With Boltzmann equation in r2SCAN+U, we obtain for sigma-Ni2P2O7 (temperature: 500) an average frequency-normalised phonon broadening at 500 K from r2SCAN+U Boltzmann transport calculations of 6.10 % and a proportion of κ_lat due to intermode phonon tunnelling at 500 K (Boltzmann transport, r²SCAN+U) of 27.00 %.